Q: What does r2SCAN give for Zr_Hf in Hf2S in P-3m1 (1/18 substitution)?
A: The cell length a is 3.434 Å, the c-axis lattice parameter is 5.689 Å, the average distance from the dopant site to its 3 nearest neighbors is 2.601 Å and the relative change in volume per atom is 0.290 %.

Q: What does r2SCAN give for Ni_Ir in skutterudite IrAs3 (1/8 substitution)?
A: The cell length a is 8.501 Å, the average distance from the dopant site to its 6 nearest neighbors is 2.409 Å and the relative change in volume per atom is -0.445 %.

Task: estimate the TM result for CaRhN in P42/mmc.
Answer: density of states within about 0.4 eV of the Fermi energy 0.422 states/eV per atom

Task: estimate the HSE06 result for Zn substituting for Al (site 1 of 7) in MoAl4 in Cm (1 in 24).
Answer: density of states within about 0.4 eV of the Fermi energy 0.286 states/eV per atom

Q: What does PBEsol give for a neutral Ni-on-Al antisite (8-fold site) in Ru2NiCuAl2 in P4mm (24-atom cell, from the pure elements)?
A: The formation energy is 1.62 eV.

Q: What does PBEsol give for Ga substituting for Si (site 4 of 5) in GeSi7 in Pmma (1 in 28) (remark: doubtful)?
A: The energy of substitution is 0.62 eV.

Task: estimate the r2SCAN result for Cs2AgCoCl6 in P-3m1.
Answer: E_form -1.41 eV/atom

Q: What does HSE06+D3 give for a 2D sheet of HfSn4SSe9 in Cm (2-layer-thick film)?
A: The cleaving energy is 0.23 J/m^2.

Task: estimate the MACE-MPA-0 (machine-learned potential) result for P_O (site 1 of 4) in CsB2TaO6 in Pmn21 (1/24 substitution).
Answer: energy of substitution 6.35 eV

Q: What does r2SCAN give for the (010) surface of MgLa2IrO6 in P21/c (5.6 Å film)?
A: The E_vac − E_CBM is 4.09 eV.

Task: estimate the PBEsol result for a HfNbCS(11-20) slab in P-6m2 (6.6 Å thick).
Answer: mean nearest-neighbor separation 2.253 Å, height difference between the highest and lowest nuclei in the film 5.615 Å and shortest interatomic distance 2.120 Å

Task: estimate the r²SCAN+SOC result for neutral N_i in CaPt2O4 in P42/mmc (28 atoms/cell).
Answer: density of states within about 0.4 eV of the Fermi energy 0.377 states/eV per atom